Simulation summary

When cubic LuS(100)/α-BaCu2S2(100) is calculated with r2SCAN+rVV10, the shortest interatomic distance across the interface is 2.36 Å and the interface dipole (ID) is -1.35 eV.
We ran r2SCAN+rVV10 on cubic MgSe(100)/rhombohedral KLaS2(10-14) and found that its separation work is 0.46 J/m², its shortest interatomic distance across the interface is 2.59 Å and its interface dipole (ID) is 0.97 eV.
We ran r2SCAN with HSE06 band edges on ZrC on β-Ga2O3(001) (remark: this method failed its lab check) and found that its n-type barrier height is 0.05 eV and its p-type barrier height is 4.13 eV.
When the Er/AlP(001) metal-semiconductor junction is calculated with r2SCAN meta-GGA, the interfacial energy γ is -1.59 J/m².